Computed values

- Nb4NiInC2 (P-6m2), (11-20) surface, 4.7 Å film: HISS work function 3.9 eV
- Ti4CuBi2 (101) surface (I4/mcm), 6.5 Å film: DFT (LDA) density of states within about 0.2 eV of the Fermi level 1.552 states/eV per atom
- PdAgF4 (P21/c): DFT (r2SCAN) volume 14 Å³ per atom
- Mg2Cd4Hg2AsTe7 (P1), close pair: DFT (r2SCAN) interaction energy of the pair (negative for attraction) -0.042 eV
- Ti5Se4 (I4/m), platinum-for-titanium substitution (Pt_Ti) (12-fold site), 1 in 15: r2SCAN+rVV10 density of states within about 0.4 eV of the Fermi level 0.717 states/eV per atom
- KLiSO4 (P63), phosphorus-for-oxygen substitution (P_O) (2-fold site), 1 in 24: r2SCAN+rVV10 (remark: doubtful: it includes the strain energy of another functional's geometry) substitution energy 6.2 eV
- MgCu2GeTe4 (I-42m), lead-for-copper substitution (Pb_Cu), 1 in 10: r2SCAN+SOC theoretical gap between filled and empty levels 0.000 eV
- MnFe3 (110) surface (P4/mmm), 3.9 Å film: DFT-PBEsol net magnetic moment 3.0 μB per atom